Simulation summary

We ran PBEsol on HSE06 geometries on an Al–Zr defect pair (Al_Si–Zr_Si) in low quartz (SiO₂) (charge 0, spin 1/2, about C1 symmetry, nucleus: Zr with 4 O at 1.90 to 2.03 Å, part of the defect, 2.03 Å from the atom with the most spin) (remark: HSE06, which gave the structure, may spread the hole too far; the isotropic part lacks core polarization) and found that its ⁹¹Zr anisotropic hyperfine coupling constant b (A∥ = a + 2b) is -6.15 MHz. We ran r²SCAN + T-matrix and Boltzmann transport on Re substituting for C (Re_C) in 4H-SiC (polytype 4H, site C(k), defect charge +3, Re off-site after relaxation, defect density 1e20 cm^-3, scattering by free carriers excluded, direction-averaged) (remark: this method missed its lab check on dopants that give free carriers; the defect's scattering is probably a little low) and found that its 300 K lattice thermal conductivity with phonon MFPs boundary-limited to 20 nm is 20.2 W m-1 K-1, its 300 K lattice thermal conductivity with phonon MFPs boundary-limited to 100 nm is 35.3 W m-1 K-1 and its 300 K lattice thermal conductivity with phonon MFPs boundary-limited to 1000 nm is 49.4 W m-1 K-1. We ran optB88-vdW//rev-vdW-DF2 on the decomposition of chemisorbed or physisorbed CoH(PF₃) to surface-bound Co(PF₃) and H on Co/Si-terminated CoSi₂(110) (remark: the same calculation in rev-vdW-DF2 missed its lab check) and found that its forward activation barrier from the adsorbed reactant is 0.04 eV. When substitutional Zn on an Al site near the amorphous Al₂O₃/amorphous InGaZnO₄ interface (1.3 Å into the amorphous Al2O3 from interface 2, at a site bonded to 4 O, Fermi level at the VBM of amorphous InGaZnO4, against hcp Zn and fcc Al) is calculated with r2SCAN meta-GGA (remark: one site in one model; not checked against measurements), the E^f (q = 0) is 5.94 eV and the E^f (q = -1) is 6.37 eV. When NH₂O⁻-induced rupture of the Si–H bond of SiF₃-H in aqueous media (associative pathway, 3 additional explicit waters, etchant concentration 1 mol/L) is calculated with ωB97M-V/SMD//B3LYP-D4 (remark: this method missed its lab check; the change with temperature is unreliable), the Gibbs free energy barrier at 80 °C (largest rise from the reactants or any preceding minimum, including off-path minima) is 51.1 kJ/mol and the log10 of the pseudo-first-order Eyring rate constant per bond in s⁻¹ at 80 °C and 1 mol/L etchant is 5.3. When the gas-phase ligand exchange CuCl + Si(CH3)3(N(CH3)2) → Cu(N(CH3)2) + SiCl(CH3)3 is calculated with collision-limit rate theory on ωB97M-V//ωB97X-D3(BJ) (remark: not checked against measurements; no saddle was found, and the real rate may be far lower; the pair may be trapped as a complex), the log10 k_∞ at 100 °C (upper limit, k_∞ in cm³ molecule⁻¹ s⁻¹) is -22.5, the log10 k_∞ at 200 °C (upper limit, k_∞ in cm³ molecule⁻¹ s⁻¹) is -19.5, the log10 k_∞ at 300 °C (upper limit, k_∞ in cm³ molecule⁻¹ s⁻¹) is -17.6 and the log10 k_∞ at 400 °C (upper limit, k_∞ in cm³ molecule⁻¹ s⁻¹) is -16.2. We ran ωB97M-V/C-PCM//B3LYP-D4 with no outer waters on the aqueous half-reaction [TeOF4(OH)]⁻ + 2 H⁺ + 2 e⁻ ⇌ [TeF4(OH)]⁻ + H2O (remark: the same calculation in ωB97M-V/SMD missed its lab check) and found that its standard reduction potential vs. SHE is 1.26 V. We ran DLPNO-CCSD(T)/CBS//B3LYP-D4 plus ωB97M-V/SMD solvation on the aqueous cleavage of the Si-O bond of Si(OH)3-OH by water (helped by NH4⁺) (3 further explicit waters, etchant at 1 mol/L, associative path) (remark: this method missed its lab check) and found that its complexation free energy at 25 °C (reactant complex minus separated reactants) is 20.4 kJ/mol, its free energy of the adduct intermediate relative to the isolated reactants at 25 °C is 99.3 kJ/mol and its relative Gibbs energy of the post-reaction complex (25 °C, separated reactants as zero) is 23.1 kJ/mol. We ran HSE06 on r²SCAN geometries on an O atom (bonded to 2 Ga and 1 Zn; 3.75 Å from the defect) at an O vacancy holding one H (charge -1; as H on metal; the missing O was bonded to 2 Ga and 1 Zn; nearest metals Ga at 1.4 Å, Ga at 2.0 Å, Zn at 2.0 Å, Ga at 3.3 Å and Ga at 3.5 Å) in a-GaZnO (Ga:Zn = 1:1) (remark: such values missed their lab check; a learned potential made the glass; metals trap two of the electrons; includes a lasting rearrangement of the glass) and found that its C_Q(¹⁷O) is 5.60 MHz. We ran HSE06 on r²SCAN geometries on MgZnO₂ in space group Pmc2₁ doped to 1.3×10²¹ cm⁻³ with W on the Mg sublattice (6.25% of sites) (ordered alloy, periodic neutral dopants, undoped r2SCAN lattice, site symmetry m, no SOC) (remark: not checked against measurements; another form is close in energy, and other methods may prefer it) and found that its total magnetic moment per dopant is 2 μB, its local magnetization on W is 1.52 μB and its mag. moment on the atoms bonded to W is 0.19 μB. When the (001) surface of β (C2/m) Ga2O3 (in H2O at Δμ = -1.5 eV (reference: free H2O molecule at 0 K), lowest-γ termination found) is calculated with r²SCAN+rVV10 (remark: this method missed its lab check), the surface energy is 1.18 J m⁻². When a parallel bilayer of WSi2N4 in AbBcBbA AbBcBbA stacking (-2% in-plane biaxial strain, sites labeled bottom to top, uppercase for anions and lowercase for cations) is calculated with r²SCAN+rVV10 (remark: not checked against measurements), the total energy relative to AbBcBbA BcCaCcB stacking is 57.38 meV per unit cell and the interlayer distance between facing atomic planes is 3.447 Å. We ran r²SCAN-D4//ωB97X-D3(BJ) on the gas-phase dissociative electron attachment e⁻ + SbH2(NHtBu) → SbH(NHtBu)⁻ + H (remark: not checked against measurements) and found that its thermodynamic threshold energy at 0 K is 1.52 eV. We ran r²SCAN+rVV10 with HSE06 band edges on interstitial Ag in 2H-MoSe2 (P63/mmc) (with the pure elements as reservoirs) (remark: a lower state may be missing; not checked against measurements) and found that its defect formation energy at mid-gap is 1.83 eV and its defect charge state q (E_F at midgap) is 1 e. We ran HSE06 ΔSCF on r²SCAN+rVV10 geometries on a C atom (in C2H6ClSi; bonded to 3 H and Si; C-Si 1.83 Å) of reacted SiMe2Cl2 (split into C2H6ClSi (on O) and Cl (on Al)) on bare α-Al2O3(0001) (coverage 0.73 per nm²) (remark: its lab check passed, but had no case like this; other products may be lower) and found that its E_B(C 1s) (adsorbate-free surface E_vac = 0, calibrated to one experimental line) is 288.58 eV. We ran r²SCAN on HSE06 geometries on a Ga–H defect pair (Ga_As–Hᵢ) in zinc-blende GaAs (spin-1/2 center with charge 0, near-Cs symmetry) and found that its total spin population on the As atoms is 0.41 electrons, its total spin population on the Ga atoms is 0.55 electrons and its total spin population on the H atoms is 0.04 electrons. We ran r²SCAN molecular dynamics on one impact of a neutral 50 eV Ar atom on dimerized Si(100) (2×1) with a single Br chemisorbed on every dimer atom (impact at θ_i = 75°, aimed 1.18 Å off Br lying 2.1 Å above the top and 0.66 Å off Br lying 2.1 Å above the top, slab held at 0 K, depths counted downward from the highest host atom, negative above it) (remark: one trajectory, not a mean) and found that its projectile depth in the 0.8 fs snapshot is -5.91 Å, its projectile depth in the 5 fs snapshot is -5.74 Å, its projectile depth in the 9.2 fs snapshot is -5.57 Å, its projectile depth in the 13.4 fs snapshot is -5.40 Å, its projectile depth in the 17.6 fs snapshot is -5.23 Å and its projectile depth in the 21.7 fs snapshot is -5.06 Å. When CCHCHC adsorbed on Rh(111) precovered with 4.0 CO per nm² (1.01 nm² cell) is calculated with optB88-vdW//rev-vdW-DF2 (remark: the same calculation in rev-vdW-DF2 missed its lab check on clean surfaces), the E_f (vs. CH₄(g), H₂(g)) is 4.12 eV and the adsorption energy difference from the bare surface (positive if weaker) is -0.01 eV. We ran HSE06-D3(BJ)//r²SCAN+rVV10 on the ligand transfer F* + Zn(CH3)2 → CH3* + ZnF(CH3), which hands CH3 to a top La atom (originally bonded to 9 F) on LaF₃ (0001) (cell area 1.33 nm²) (remark: r2SCAN+rVV10 missed its lab check on barriers; a lower path may exist; the ligand ends on another atom) and found that its effective activation energy E_a,eff (largest uphill climb from any state to a later one, desorption included) is 2.55 eV. We ran rev-vdW-DF2 on CO adsorbed on Al-terminated γ-TiAl(110) precovered with 17.5 Al per nm² (1.37 nm² cell) and found that its shortest C-Al distance (adsorbate C, surface Al) is 2.03 Å, its shortest O-Al distance (adsorbate O, surface Al) is 1.94 Å and its d(C–O) in the adsorbate is 1.51 Å. When gaseous SnCl3(dmae) (name: trichloro(2-dimethylaminoethoxo)tin) is calculated with binary-encounter-Bethe (BEB) theory on G0W0 levels//ωB97X-D3(BJ) (remark: this method missed its lab check), the total electron-impact ionization cross section at the peak is 28.6 Å². When fluorine interstitial (F_i) in amorphous Ga-Zn oxide with Ga:Zn = 2:1 (at a site where it rests at charge -1 as a fluoride ion, with F bonded to Zn at 2.05 Å, Zn at 2.09 Å, Zn at 2.29 Å, Zn at 2.33 Å, Fermi level at the conduction band minimum, against ½F2) is calculated with DD-PBE0 (remark: a learned potential made the glass; not checked against measurements; one site in one model; includes a lasting rearrangement of the glass), the defect formation energy E^f[X^q] for q = -1 is -4.36 eV. When Gaᵢ diffusion in NiSi₂ (Fm3̄m) is calculated with r2SCAN meta-GGA (remark: not checked against measurements), the 3D migration barrier is 1.40 eV and the transition-state solution energy of Ga, highest saddle, vs. elemental bulk Ga is 5.70 eV. We ran HISS on C on Si's site next to Ti on Si's site in beta-Si3N4 (P63/m) (net spin 1 μB at charge -1 and 0 μB at charge -2, in a metastable form at charge -1) (remark: the spin is unsure; a lower electronic state was found; such values missed their lab check) and found that its vertical electron photoionization energy of the defect in charge state -2 is 4.22 eV and its vertical transition energy for radiative hole capture, initial charge state -2 is 2.41 eV.